DFT results

| formula | space group | functional | energy relative to the Pnnm structure [meV/atom] |
|---|---|---|---|
| hexagonal indium monosulfide (InS) | P6$_3$mc | r2SCAN | 309.7 |